DD-PBE0 on HSE06 geometries predicts that O on C's site next to Ti on Si's site in 4H-SiC (P63mc) (4H polytype, charge +1, spin 1/2, on the hexagonal site of C and the quasi-cubic site of Si, about Cs symmetry, nucleus: Si with 4 C at 1.85 to 1.91 Å, 3.23 Å from the atom with the most spin, mean of 2 alike) (remark: the isotropic part lacks core polarization) has an A_iso(²⁹Si) of -13.1 MHz and a ²⁹Si anisotropic HFCC A_aniso (A∥ = A_iso + 2A_aniso) of -0.70 MHz.
DD-PBE0 on HSE06 geometries gives the Au–In complex (Au_Si–In_Si) in Si (charge 0, spin 1, about C3v symmetry, nucleus: Si with 3 Si at 2.34 to 2.36 Å and 1 Au at 2.40 Å, 2.4 Å from the atom with the most spin, mean of 3 alike) (remark: the ground state is unsure; the isotropic part lacks core polarization) an A_iso(²⁹Si) of -30.8 MHz and a ²⁹Si anisotropic HFCC A_aniso (A∥ = A_iso + 2A_aniso) of -13.3 MHz.